compound	space group	case	functional	remark	result
MnFe4Co	P3m1	-	PBEsol+DMFT	-	largest long-lived d-shell local moment in the paramagnetic state 0.450 μ_B; instantaneous d-shell moment (maximum over sites) 2.035 μ_B; mass enhancement factor 1.566
K2LaReN4	I-4	-	PBEsol	without LO-TO splitting	top zone-centre optical mode 949 cm^-1
CaWO4 (calcium tungstate)	P2/c	-	r2SCAN+D3(BJ)	-	calculated largest energy gap near the Fermi level 3.823 eV; calculated electronic gap between occupied and empty levels 3.823 eV
Zr4SnS8	R-3m	-	r2SCAN	-	DOS near E_F (about ±0.4 eV) 0.390 states/eV per atom
Sc4CSe3	Cmmm	neutral C vacancy, 32-atom cell, from the pure elements	r2SCAN+D3(BJ)-ATM	-	E_f 2.37 eV
LaScFe2O6	R3	neutral V_{La} center, calculated in a cell of 40 atoms	HSE06	-	calculated largest energy gap near the Fermi level 1.231 eV; calculated electronic gap between occupied and empty levels 0.000 eV; M_tot per cell 37 μ_B; highest spin magnetic moment among all atomic sites 4.211 μ_B
La2YScO6(010)	P2_1/c	11.8 Å thick film	r2SCAN	-	conduction band minimum below the vacuum level 1.77 eV
Fe7Co2PtNi4	P2/m	Cu_{Co} center, 1 of 4 replaced	MACE-MPA-0 (machine-learned potential)	-	ΔE_sub 0.14 eV
Li3PdGa2Al3	P-62m	-	r2SCAN	-	DOS near E_F (about ±0.4 eV) 0.280 states/eV per atom
Pt3Ni2Al(010)	Cmmm	5.8 Å thick film	PBEsol	-	work function 5.27 eV
La2MnNiO6	P21/c	(010) surface, 5.4 Å film	r2SCAN	-	conduction band minimum below the vacuum level 4.51 eV
Zr6CN4O	C2	-	HSE06	-	enthalpy of formation -1.87 eV per atom
Ca3InO	Pm-3m	Na substituting for Ca, 8.33% Na	TASK	-	DOS near E_F (about ±0.4 eV) 0.418 states/eV per atom
AuCuIn4	P4/mmm	neutral Au_{Cu} center, 24-atom supercell, referenced to the pure elements	vdW-DF2	doubtful: it includes the strain energy of another functional's geometry	E_f 0.04 eV
PtInF6	P-1	neutral F vacancy (site 1 of 3), 32-atom cell	PBEsol	doubtful: the average over energy may be far from the value at the Fermi level itself, and can even change the other way	DOS near E_F (about ±0.4 eV) 0.258 states/eV per atom
FeMoO4 (iron(II) molybdate)	F-43m	vanadium incorporated on the Mo sublattice, 1 of 4 replaced	r2SCAN	-	M_tot per cell 17 μ_B; highest spin magnetic moment among all atomic sites 3.561 μ_B